Computed values

crystal	symmetry	case	method	result
Pd5Cu3	Cmmm	Ag substituting for Cu (next to 2 Cu and 10 Pd), 1 in 12	r2SCAN	lattice constant a 7.468 Å; cell length b 7.751 Å; c-axis lattice parameter 3.842 Å; doped-site bond distance d_avg, averaged over the 12 nearest neighbours 2.747 Å; per-atom volume change ΔV/V0 1.263 %
(1 1 1)-oriented Ni₆In₂C surface	Fm3̄m	8.6-Å-thick slab	r2SCAN	mean nearest-neighbour (NN) spacing 2.055 Å; slab thickness between the outermost nuclei 7.197 Å; shortest nearest-neighbor distance 1.854 Å